{"formula": "LiBa4CuC2O10", "sg": "I-42m", "case": "+0.75% uniaxial strain along [100]", "xc": "r²SCAN", "ΔE vs. the undeformed cell [meV atom⁻¹]": 0.306, "uniaxial stress (tension positive) [GPa]": 0.926}
{"formula": "K2AgSbO4", "sg": "I-4", "case": "on the lattice of K2NaSbO4", "xc": "DSH", "calculated minimum direct band gap [eV]": 4.309}
{"formula": "SiGe", "sg": "Pmma", "case": "+1.5% biaxial strain in the (010) plane", "xc": "revM11", "calculated electronic band gap [eV]": 4.41, "measured": "Si0.5Ge0.5 (alloy, amorphous): optical gap 1.45 eV (film, hydrogenated a-Si,Ge:H, about 50 at.% Ge, glow discharge, Tauc plot)"}
{"formula": "ZrTiPd", "sg": "P4/nmm", "case": "-1.6% biaxial strain in the (001) plane", "xc": "MACE-MPA-0 (machine-learned potential)", "ΔE vs. the undeformed cell [meV atom⁻¹]": 2.752, "average of the two in-plane principal stresses (tension taken as positive) [GPa]": -1.556}
{"formula": "CsH2PO3S", "sg": "Cm", "xc": "HSE06", "average volume per atom [A^3/atom]": 17.3}
{"formula": "MgCdSSe", "sg": "P3m1", "case": "at 3 GPa", "xc": "r²SCAN", "unit-cell edge length a [Å]": 4.119, "unit-cell parameter c [Å]": 20.06, "mass density [g/cm³]": 4.188, "nearest-neighbor distance averaged over all atoms [Å]": 2.507, "shortest Cd–X distance (X in the first shell) [Å]": 2.506, "distance from Cd to its farthest first-shell neighbor [Å]": 2.582}
{"formula": "HfNb2VC4", "sg": "P4/mmm", "xc": "TM", "heat of formation [eV per atom]": -0.68}
{"formula": "beta-FeB", "xc": "r²SCAN", "lowest zone-centre optic mode frequency (negative when imaginary) [cm^-1]": 204.5}